Computed values

HSE06 on r²SCAN+rVV10 geometries predicts that wurtzite AlN doped with 41.7% Y on the cation sites (stress-free, one quasi-random Al28Y20N48 cell, lowest unconstrained path found for polarization reversal in 48 formula units) (remark: not checked against measurements) has a ferroelectric switching barrier of 28.0 meV per formula unit.

r²SCAN ΔSCF on r²SCAN+rVV10 geometries gives a C atom (in C6H6N; bonded to N and 2 C) of the adsorbed product of the step aniline → NHPh* + H* (aniline dissociates at a bond to H) on adsorbate-free Ru(0001) (coverage 0.99 per nm²) (remark: not checked against measurements; the product may have lower forms) a core-level C 1s binding-energy shift (relative to C bonded to N and 2 C in gaseous aniline, after adding the adsorbate-free surface's work function) of -0.81 eV, an initial-state part of the C 1s shift (relative to C bonded to N and 2 C in gaseous aniline, after adding the adsorbate-free surface's work function) of 2.14 eV and a final-state (screening) part of the C 1s shift (relative to C bonded to N and 2 C in gaseous aniline, after adding the adsorbate-free surface's work function) of -2.95 eV.

DFT (PBEsol) predicts that titanium disilicide (TiSi₂) (space group Fddd) (C54 structure, axes b < a < c, in uniaxial strain normal to (001), lateral lattice held) (remark: not checked against measurements; in r2SCAN an instability sets in before the peak) has a uniaxial-strain ideal strength σ_ideal at the first Cauchy stress maximum of 32.2 GPa and a critical engineering strain ε_c at peak tensile stress of 24 %.

r²SCAN-D4/SMD//B3LYP-D4 with no outer waters predicts that ligand substitution in aqueous medium ([Ti(OH)₄(H₂O)₂] + NH₃ ⇄ [Ti(NH₃)(OH)₄] + 2 H₂O) (remark: not checked against measurements, and ωB97M-V/SMD's mean absolute error on binding constants is 8.1 log units) has a log_10 K (25 °C) of 4.5.

rev-vdW-DF2 gives the band of the antisymmetric deformation of CH3 bonded to N (mixed with the umbrella of CH3 bonded to N; 8 modes per cell) at the reacting site after the step N-H* + SiMe2(NMe2)2 → N-SiMe(NMe2)2* + CH4 on (0001) surface of β-Si₃N₄ bearing 6.0 NH₂ and 6.0 NH per square nanometer (1.5 nm² cell) (remark: such values missed their lab check in r2SCAN+rVV10; the product may have lower forms) a harmonic vibrational frequency (intensity-weighted average) of 1446 1/cm.

PBE0-D3(BJ)//ωB97X-D3(BJ) gives the ionizing electron–B(SH)₃ collision in the gas phase that yields the B(SH)₂ cation, a neutral SH fragment and 2 free electrons (remark: not checked against measurements) a thermochemical threshold E_th(0 K) of 11.28 eV.

r²SCAN on r²SCAN+rVV10 geometries predicts that Si in place of Al at the 180° domain wall on (10-10) in wurtzite AlN (the zigzag inversion boundary IDB*, at -2% biaxial strain across the polar axis, charge +1, one defect per 92 Å² of wall, wall moving held flat) (remark: not checked against measurements) has a domain-wall motion barrier without the defect, for the same wall area of 3.798 eV.

detailed balance with unit sticking on optB88-vdW//rev-vdW-DF2 gives CH₃Br on the (111) surface of molybdenum (remark: the same calculation in rev-vdW-DF2 missed its lab check on binding energies) a log₁₀ of the desorption rate coefficient in s⁻¹ at 200 °C of 7.3, a log₁₀ of the desorption rate coefficient in s⁻¹ at 300 °C of 8.5 and a log₁₀ of the desorption rate coefficient in s⁻¹ at 400 °C of 9.4.

RPBE on rescaled PBEsol geometries gives the solute Ag on the (111) surface of Ni (space group Fm-3m) (unreconstructed, with the B step (close-packed, with a triangular microfacet), on the vicinal (332) surface with terraces 11.3 Å wide, one Ag per 7.3 Å of step, with Ag in place of a top-layer Ni atom at the step's foot) a local magnetic moment on Ag of 0.0 μ_B.

DFT (PBEsol) gives vacancy-compensated Al-doped HfO₂ in the antipolar Pbca structure, 6.25% Al on cation sites, 1.56% V_O on O sites (clamped to the polar phase's (111) plane at +3% biaxial strain, in its own lowest orientation, one quasi-random Hf30Al2O63 cell) (remark: not checked against measurements) a min(a_pc, b_pc, c_pc) of 5.059 Å, an intermediate pseudocubic lattice parameter of 5.069 Å and a largest of the three pseudocubic cell lengths of 5.260 Å.

HSE06-D3(BJ)//r²SCAN+rVV10 gives the reaction PH3(g) → PH2* + H* (dissociative adsorption) at the two atoms of one dimer (bare Si and bare Si) on bare Si(001)-2×1 surface with one C atom buried just below the reaction site (2.36 nm² cell) (remark: r2SCAN+rVV10 missed its lab check on barriers) an E_TS relative to separated reactants of -0.63 eV and a reverse activation energy of 2.02 eV.

r²SCAN with semicore states predicts that an O atom (bonded to 2 In, 1 Ga and 1 Zn at 1.91 to 2.26 Å) in amorphous In-Ga-Zn-O (In:Ga:Zn = 2:1:1) (defect-free, quenched sample 5) (remark: such values missed their lab check; a learned potential made the glass; the sign means little, as η is near 1) has a nuclear quadrupole coupling constant C_Q of ¹⁷O of -2.29 MHz.

ωB97X-D3(BJ) gives the transition state of the gas-phase silylation Cu(iPr-amd) + SiH4 → Cu(SiH3) + HiPr-amd (singlet path; HiPr-amd: N,N'-diisopropylacetamidine, iPr-amd: N,N'-diisopropylacetamidinate) an absolute value of the imaginary frequency of 1191 1/cm, a length of the additional Cu-H bond between the two reactants of 1.64 Å, a Cu-H MBO (additional reactant–reactant bond) of 0.40 and an overall charge on the first reactant's atoms by Hirshfeld (stockholder) partitioning of 0.13 e.

PBE0-D3(BJ) gives the gas-phase reaction Si2H6 + NH3 → SiH3(NH2) + SiH4 a size of the imaginary frequency along the reaction coordinate at the transition state of 311 1/cm, a breaking N-H bond length in the transition state of 1.096 Å, a breaking Si-Si bond length in the transition state of 3.046 Å, a TS Si-H bond distance (bond being made) of 2.211 Å and a TS Si-N bond distance (bond being made) of 1.869 Å.

transition-state theory on optB88-vdW//r²SCAN+rVV10 predicts that the reaction Mo(CO)6 → Mo(CO)6* (between the inhibitors) at a full inhibitor layer of (dimethylamino)trimethylsilane (bound by SiMe3(NMe2) → SiC5H14N* + ½ H2; 2.0 per nm²) on bare W(110) (1.48 nm² cell, gas at 10 Pa) (remark: not checked against measurements; from a constrained structure, not a true saddle; the inhibitors move aside, over an unknown barrier; the top may be a constrained point on the way into the layer; with estimated vibrations) has a log k (base 10, k in s⁻¹) for the surface reaction from the adsorbed state at 250 °C of 8.7.

DD-r²SCAN gives the vacancy–F complex (V_Ge–Fᵢ) in zinc-blende GeSi (space group F4̄3m) (an ordered alloy, net spin 0 μB at charge +1 and 1 μB at charge 0) (remark: the same atoms are lower as another defect; one charge is never the lowest (negative U); such values missed their lab check) a photoluminescence linewidth at 0 K for recombination of a conduction-band electron with the defect in charge state +1 of 0.10 eV.

r2SCAN meta-GGA predicts that Os on the Ga site (OsGa) in gallium mononitride (GaN) (net spin 0 μB at charge +1 and 1 μB at charge 0) (remark: one charge would lose its carrier to a band; such values missed their lab check) has a Franck–Condon shift d_FC in charge state +1, from the geometry of charge state 0 of 0.65 eV, a Huang–Rhys factor S for relaxation in charge state +1 from the geometry of charge state 0 of 25, a ħω_eff, charge state q = +1, along the +1/0 configuration coordinate of 22 meV, a ħω_eff, charge state q = 0, along the +1/0 configuration coordinate of 21 meV and an emission FWHM at 0 K for hole capture in charge state 0 of 0.37 eV.

HSE06 on r²SCAN geometries predicts that an O atom (bonded to 1 In, 1 Ga and 1 Zn; 2.41 Å from the defect) at an O vacancy (charge +2; the missing O was bonded to 1 In, 1 Ga and 1 Zn; nearest metals In at 2.6 Å, Zn at 2.7 Å, Zn at 2.8 Å, Ga at 2.9 Å and In at 3.1 Å) in amorphous InGaZnO4 (cooled at 270 K/ps) (remark: such values missed their lab check; a learned potential made the glass; includes a lasting rearrangement of the glass) has a nuclear quadrupole coupling constant C_Q of ¹⁷O of 5.39 MHz.

HSE06 hybrid DFT predicts that wurtzite GaN doped with 8.33% Lu on the cation sites (stress-free, one quasi-random Ga44Lu4N48 cell) (remark: not checked against measurements) has a thickness coupling coefficient kt² of 3.1 %.

r2SCAN meta-GGA gives Cu on Ga's site in α-Ga2O3 (space group R-3c) a nearest-neighbour distance d_NN of Cu (neighbour: O), charge +2 of 1.90 Å, an off-centre displacement of the Cu atom at charge +2 of 0.17 Å, a nearest-neighbour distance d_NN of Cu (neighbour: O), charge +1 of 1.91 Å, an off-centre displacement of the Cu atom at charge +1 of 0.12 Å, a nearest-neighbour distance d_NN of Cu (neighbour: O), charge -1 of 1.96 Å and an off-centre displacement of the Cu atom at charge -1 of 0.04 Å.

transition-state theory on r²SCAN+rVV10 gives the reaction [C8H17S]* + MoO2Cl2 → Cl* + [C8H17S]MoO2Cl at a full inhibitor layer of 1-octanethiol (bound by OctSH + OH* → C8H17S* + H2O; 4.5 per nm²), less one molecule per cell, on amorphous Al₂O₃ with 7.2 OH/nm² (1.11 nm² cell, gas at 10 Pa) (remark: not checked against measurements; one patch of a glass that a learned potential made; the slab has a lower form; with estimated vibrations) an Arrhenius activation energy for product desorption into the gas phase at 400 °C of 1.14 eV, a log10 of the product desorption prefactor in s⁻¹ (400 °C) of 19.4 and a log10 of the desorption rate constant of the gaseous product in s⁻¹ at 400 °C of 10.9.

r²SCAN on r²SCAN+rVV10 geometries gives a C atom (in a molecule with no bond to the surface; bonded to O and 2 C) of intact adsorbed acetone on amorphous SiO₂ with 4.1 OH groups/nm² (coverage 0.69 per nm²) (remark: one small patch, and a learned potential made the glass; the surface is metastable, as it has a lower form; at best metastable, as a reacted form is lower) a Bader atomic charge q(C) in the electronic ground state of 0.94 e.

rev-vdW-DF2 predicts that F adatom on the Al-terminated (110) surface of Al₃Ti (remark: this method missed its lab check on binding energies) has a harmonic-oscillator adsorption free energy at 10 Pa, 200 °C of -4.38 eV, a harmonic-oscillator adsorption free energy at 10 Pa, 300 °C of -4.17 eV and a harmonic-oscillator adsorption free energy at 10 Pa, 400 °C of -3.96 eV.

DFT (PBEsol) predicts that ilmenite-type SrSnO3 (stress-free) (remark: not checked against measurements; the ilmenite-type cell's phonons weren't tested) has an energy difference ΔE relative to the perovskite structure of 213.6 meV per formula unit.